DFT results

Compound & Symmetry & System & Functional & Remark & E_surf [J m⁻²] \\
\hline
BaAg₅Zn₂(010) surface & Immm, No. 71 & 11.4 Å thick film & PET-OMAD-S (machine-learned potential) & - & 0.87 \\
LaCuO3 & Ama2 & (010) surface, 6.3 Å film & DFT-HSE06 & - & 0.98 \\
Ga2Al3PAs4 & Imm2 & (100) surface, 8.0 Å film & PET-MAD-S 1.6 (machine-learned potential) & - & 0.80 \\
CdHg₂Zn₂Se₅(100) surface & I-4m2, No. 119 & 8.3 Å thick film & Stillinger-Weber (force field) & - & 0.72 \\
MoRu(100) surface & C2, No. 5 & 14.0 Å thick film & DFT-r2SCAN & - & 2.85 \\
Zr₄ZnIn(010) surface & C2/m, No. 12 & 7.8 Å thick film & HISS & doubtful: it includes the strain energy of another functional's geometry & 1.70 \\
Cd₃HgO₄(110) surface & Pmn2₁, No. 31 & 9.6 Å thick film & GAM & doubtful: it includes the strain energy of another functional's geometry & 0.83 \\
Sc₅Rh₄Sn(110) surface & P4/mmm, No. 123 & 6.7 Å thick film & DFT-HSE06 & doubtful: it includes the strain energy of another functional's geometry & 1.59 \\
RhPt₃In(001) surface & Cmcm, No. 63 & 5.9 Å thick film & MACE-MPA-0 (machine-learned potential) & - & 1.67 \\
black orthorhombic caesium lead triiodide(001) surface & - & 8.8 Å thick film & SevenNet-0 (machine-learned potential) & - & 0.06 \\
Fe₃Al₂Si(10-10) surface & P6₃/mmc, No. 194 & 4.1 Å thick film & DFT-PBEsol & - & 2.36 \\
WPt₃Ni(110) surface & C2/c, No. 15 & 8.4 Å thick film & WC & doubtful: it includes the strain energy of another functional's geometry & 2.69 \\